Calculated properties

Within r2SCAN, a neutral vacancy on the Li sublattice (site 2 of 2) in monoclinic lithium metatitanate (Li2TiO3) (C2/c) (simulation box of 36 atoms) is found to have a net spin moment of the cell of 0.913 μB and a largest spin moment on one atom of 0.073 μB.
Within r2SCAN, a neutral K antisite on the Pb site in monoclinic K2PbHfSe4 (P2/m) (simulation box of 32 atoms) (remark: doubtful) is found to have a net spin moment of the cell of 0.471 μB and a largest spin moment on one atom of 0.040 μB.
Within PBEsol, a Cl dopant on an O site in rhombohedral Cs3MoO3F3 (R3) (substitution level 1/9) is found to have a net spin moment of the cell of 1 μB.
A Cu dopant on a Pd site (site 2 of 2) in orthorhombic Na2Pd3O4 (Immm) (substitution level 1/12) was studied in PBEsol, where its net spin moment of the cell equals 0.987 μB and its largest spin moment on one atom equals 0.479 μB.
Within r²SCAN+D4, a neutral vacancy on the Al sublattice (site 3 of 4) in trigonal GaAlTeSe (P3m1) (simulation box of 48 atoms) (remark: doubtful) is found to have a net spin moment of the cell of 0.375 μB and a largest spin moment on one atom of 0.029 μB.
Within HISS, monoclinic NiBF5 (C2/c) is found to have a net spin moment of the cell of 8 μB and a largest spin moment on one atom of 1.812 μB.
Bi substituting for Sn in Cu2CdSnS2Se2 (Fmm2) (1 in 4) was studied in optB86b-vdW (remark: doubtful), where its net spin moment of the cell equals 0.011 μB and its largest spin moment on one atom equals 0.001 μB.
Within SCAN+rVV10, a neutral Fe antisite on the Mo site in trigonal KFeMo2O8 (P-3) (simulation box of 36 atoms) is found to have a net spin moment of the cell of 17 μB and a largest spin moment on one atom of 4.128 μB.
A N dopant on an O site (site 1 of 7) in triclinic Y3TaO7 (P-1) (substitution level 1/28) was studied in r²SCAN+D3(BJ)-ATM, where its net spin moment of the cell equals 1 μB and its largest spin moment on one atom equals 0.695 μB.
Within TASK, a S dopant on an O site in trigonal SrRuOsO6 (P312) (16.7% S doping) (remark: doubtful) is found to have a net spin moment of the cell of 0.000 μB and a largest spin moment on one atom of 1.799 μB.
Within mBEEF, a Ga dopant on a Si site in tetragonal silicon disulfide (I-42d) (substitution level 1/8) (remark: doubtful) is found to have a net spin moment of the cell of 0.998 μB.
A Ge dopant on an As site in tetragonal lanthanum arsenate (LaAsO4) (I4_1/a) (substitution level 1/4) was studied in r²SCAN+rVV10, where its net spin moment of the cell equals 1 μB and its largest spin moment on one atom equals 0.172 μB.
Within r2SCAN, a Ni dopant on a Fe site in monoclinic CaFeSbO5 (C2/c) (substitution level 1/4) is found to have a net spin moment of the cell of 2 μB and a largest spin moment on one atom of 3.837 μB.
Within WC, a neutral vacancy on the Rb sublattice in rhombohedral Cs3Rb2AuBi2 (R-3m) (simulation box of 32 atoms) (remark: doubtful) is found to have a net spin moment of the cell of 0.375 μB and a largest spin moment on one atom of 0.054 μB.
A Sr dopant on a Cs site in cubic cesium hexachlororuthenate(IV) (Cs2RuCl6) (Fm-3m) (substitution level 1/8) was studied in r²SCAN+rVV10, where its net spin moment of the cell equals 7 μB.
Within PBEsol, a neutral N interstitial in hexagonal Ca3AsP2 (P-62m) (simulation box of 36 atoms) (remark: doubtful) is found to have a net spin moment of the cell of 0.498 μB and a largest spin moment on one atom of 0.079 μB.
Within r²SCAN+rVV10, Nb substituting for Sb in Sb2Se2Te (R-3m) (1 in 14) is found to have a net spin moment of the cell of 2 μB and a largest spin moment on one atom of 1.232 μB.
Within PBEsol, a neutral vacancy on the Hf sublattice in orthorhombic LaHfNO2 (I2_12_12_1) (simulation box of 30 atoms) (remark: doubtful: the cell isn't fully relaxed) is found to have a net spin moment of the cell of 4 μB and a largest spin moment on one atom of 0.943 μB.
Within r2SCAN, W substituting for Co in Mn2CoAl (F-43m) (12.5% W) (remark: doubtful) is found to have a net spin moment of the cell of 61 μB and a largest spin moment on one atom of 3.660 μB.
A W dopant on a Ta site in trigonal K3Ta2BiO9 (P-3m1) (substitution level 1/4) was studied in LDA (remark: doubtful), where its net spin moment of the cell equals 0.000 μB and its largest spin moment on one atom equals 0.000 μB.
A neutral vacancy on the W sublattice (next to 6 Se) in trigonal W2MoSe2Te4 (P3m1) (simulation box of 36 atoms) was studied in r²SCAN+rVV10 (remark: doubtful: the moment doesn't fit the electron count, so bands are partly filled on this k-mesh), where its net spin moment of the cell equals 1.558 μB and its largest spin moment on one atom equals 0.323 μB.
Within LDA, a S dopant on an As site in rhombohedral KLi2As (R-3m) (substitution level 1/16) (remark: doubtful) is found to have a net spin moment of the cell of 0.007 μB and a largest spin moment on one atom of 0.000 μB.
Within r2SCAN, P substituting for O (3-fold site) in Ca4Al6O13 (I-43m) (1 in 26) is found to have a net spin moment of the cell of 1 μB and a largest spin moment on one atom of 0.456 μB.
A neutral Br vacancy (site 2 of 2) in Ti2HgBr4 (C2/m) (28-atom cell) was studied in AM05, where its net spin moment of the cell equals 1 μB and its largest spin moment on one atom equals 0.318 μB.
Within N12, a neutral Ba vacancy in Ba2CuO2F (R-3m) (42-atom cell) is found to have a net spin moment of the cell of 1.999 μB and a largest spin moment on one atom of 0.190 μB.
A neutral Pt vacancy (next to 3 Ni and 9 Pt) in Pt3Ni (P-6m2) (36-atom cell) was studied in HISS (remark: doubtful), where its net spin moment of the cell equals 19.39 μB.
An Ir dopant on a Be site in cubic beryllium telluride (BeTe) (F-43m) (substitution level 1/27) was studied in r2SCAN (remark: doubtful), where its net spin moment of the cell equals 3 μB and its largest spin moment on one atom equals 1.382 μB.
Within HSE06, a neutral vacancy on the P sublattice (site 1 of 4) in trigonal Al3NP2 (P3m1) (simulation box of 48 atoms) (remark: doubtful) is found to have a net spin moment of the cell of 1 μB.
Within HSE06, a H dopant on an O site (site 5 of 5) in orthorhombic BTO (BaTiO3) (C222_1) (substitution level 1/18) (remark: doubtful) is found to have a net spin moment of the cell of 0.500 μB and a largest spin moment on one atom of 0.316 μB.
Mn substituting for Cd in CdSiP2 (I-42d) (1 in 10) was studied in r2SCAN, where its net spin moment of the cell equals 5 μB and its largest spin moment on one atom equals 4.265 μB.
A Mn dopant on an Ag site in tetragonal AgAlSiSe4 (I-4) (substitution level 1/5) was studied in PBEsol, where its net spin moment of the cell equals 4 μB and its largest spin moment on one atom equals 3.647 μB.
A neutral Cu interstitial in trigonal FrCu3S2 (P-3m1) (simulation box of 36 atoms) was studied in r2SCAN, where its net spin moment of the cell equals 1 μB and its largest spin moment on one atom equals 0.152 μB.